When a substitutional P impurity at the O site in c-indium sesquioxide (q = +1, P displaced from the lattice site after relaxation) is calculated with hybrid DFT (HSE06), the distance from P to In (the 4th nearest In among the neighbors of P and of its starting site) is 3.28 Å and the stretching force constant between P and In (the 4th nearest In among the neighbors of P and of its starting site) is 0.5 eV/Å².